MnZnPI [Cm, No. 8], +1.5% biaxial strain parallel to (010); PET-OMat-S (machine-learned potential) (remark: doubtful); total energy per atom referenced to zero strain: 1.719 meV per atom; mean in-plane stress (negative in compression): 0.682 GPa
Fe2CoNi [P4/mmm]; PBEsol; minimum optical phonon frequency ω_min at the Γ point (imaginary modes negative): 204.6 cm⁻¹